GGA-PBEsol gives a (11-20)-oriented surface of SrPtSb in P-6m2 (slab thickness = 11.3 Å) a density of states within about 0.2 eV of the Fermi level of 0.500 states/eV per atom.

optB86b-vdW predicts that the (100) surface of YAu2Ga2 in P4/nmm (10.6 Å film) has a density of states within about 0.2 eV of the Fermi level of 0.533 states/eV per atom.

HSE predicts that BaZrPd2Sb2 in P-3m1 has a density of states within about 0.2 eV of the Fermi level of 0.299 states/eV per atom.

HSE predicts that a (100)-oriented film of Rh5Ge3 (approx. thickness 14 Å, Au instead of the outermost Rh) has a density of states within about 0.2 eV of the Fermi level of 0.327 states/eV per atom.